First-principles data

| Formula | Symmetry | Case | Functional | Remark | Result |
|---|---|---|---|---|---|
| monoclinic ZrO<sub>2</sub> | - | Nb-for-Zr substitution neighboring a Ge-for-Zr substitution, charge 0, spin 1/2, about C1 symmetry, nucleus: O with 1 Nb at 2.07 Å and 2 Zr at 2.11 to 2.20 Å, 2.6 Å from the atom with the most spin | HSE06 hybrid DFT | this charge is never the stable one | ¹⁷O A<sub>iso</sub> -49.9 MHz; ¹⁷O anisotropic hfi parameter (A∥ − a)/2 -6.77 MHz; ¹⁷O NQCC -1.50 MHz; quadrupole asymmetry parameter 0.15; spin-up minus spin-down electron count in the atom's Voronoi cell 0.058 electrons; atomic s spin population ρ<sub>s</sub> (PAW sphere) 0.006 electrons |
| ferroelectric orthorhombic HfO<sub>2</sub> | - | Zr-for-Hf substitution neighboring a N-for-O substitution, charge 0, spin 1/2, on the O site with 3 Hf at a mean 2.10 Å, about C1 symmetry, nucleus: O with 1 Zr at 2.04 Å and 2 Hf at 2.13 to 2.16 Å, 2.68 Å from the atom with the most spin | r2SCAN on HSE06 geometries | the electron may be partly the host's own; in a test radical the isotropic part was over 25% off the all-electron value | ¹⁷O A<sub>iso</sub> -15.6 MHz; ¹⁷O anisotropic hfi parameter (A∥ − a)/2 -7.86 MHz |
| α-Al<sub>2</sub>O<sub>3</sub> | R-3c, #167 | La-for-Al substitution neighboring a Hf-for-Al substitution, charge 0, spin 1/2, about C3 symmetry, nucleus: O with 4 Al at 1.85 to 1.99 Å, 3.49 Å from the atom with the most spin, mean of 3 alike | DD-PBE0 on HSE06 geometries | - | ¹⁷O A<sub>iso</sub> -1.39 MHz; ¹⁷O anisotropic hfi parameter (A∥ − a)/2 -0.36 MHz; ¹⁷O NQCC 2.27 MHz; spin-up minus spin-down electron count in the atom's Voronoi cell 0.005 electrons |